Simulation summary

When a surface Pt atom (bonded to 9 Pt, and to F of the adsorbate; 0.1 Å above the adsorbate-free surface's top heavy atom) beside the adsorbed product of the step WF6 → WF5* + F* on clean Pt(111) (adsorbate coverage of 0.94 per nm²) is calculated with r²SCAN on r²SCAN+rVV10 geometries (remark: the program warned about the relaxation's electronic state; the product may have lower forms), the ground-state QTAIM charge of Pt is 0.31 e and the Pt Bader charge (core-hole state, incl. hole charge) is 0.29 e.